Calculated properties

DyLi$_{2}$Pb [No. 225] | HISS (remark: doubtful: the run may have ended in a false, metastable or unconverged electronic or spin state) | magnetic moment per atom 1.14 μ_B/atom
ordered W$_{0.25}$Mo$_{0.75}$N [No. 12], +2% [001] uniaxial strain | r2SCAN | mean atomic volume 10.2 Å^3/atom
CdCu$_{2}$HfSe$_{2}$Te$_{2}$ [No. 42] | PET-MAD-S 1.6 (machine-learned potential) | lowest zone-centre optic mode frequency (negative when imaginary) 44.62 cm^-1
LaLu5N6 [C2/m] | SevenNet-l3i5 (machine-learned potential) | mean atomic volume 14.3 Å^3/atom
Hf$_{8}$Ru$_{3}$Zn [No. 123] | MACE-MPA-0 (machine-learned potential) | single-crystal elastic constant C44 56.75 GPa | Poisson's ratio (Voigt–Reuss–Hill average) 0.328 | longitudinal sound velocity v$_{l}$ (polycrystalline) 4.162 km/s | S-wave velocity of the polycrystalline material 2.106 km/s | Debye temperature derived from elastic moduli 263.7 K
Ta4Ir5Bi5 [I-4], on the lattice of Ta4Ir5Sb5 | HSE06 | calculated E$_{g}$ 1.33 eV
GaLiNaS$_{4}$Sb [No. 10], keeping the NaLiScSbS$_{4}$ lattice | HSE06 | calculated smallest direct gap 1.704 eV | orientationally averaged effective hole mass (harmonic average) 0.573 m0
Ga$_{3}$SbSe$_{6}$ [No. 11], keeping the SbAs$_{3}$Se$_{6}$ lattice | HSE06+D3(BJ) | calculated smallest direct gap 1.445 eV
Co$_{6}$PdPt [No. 123] | PBEsol | magnetic moment per atom 1.38 μ_B/atom
O$_{7}$SSn$_{4}$ [No. 146] | PET-OMat-S+D3(BJ) (machine-learned potential) | mean atomic volume 12.3 Å^3/atom
Pb3HgTe4 [P1], P1 order with 46% unlike pairs | PBEsol | calculated density 8.459 g cm⁻³ | mean nearest-neighbour distance 3.005 Å | unit cell dimension a 7.849 Å | unit-cell parameter b 8.947 Å | lattice parameter c 9.025 Å
cubic strontium ferrate(IV), biaxially strained by +2% in the (001) plane | PET-OMat-S (machine-learned potential) | mean atomic volume 12.2 Å^3/atom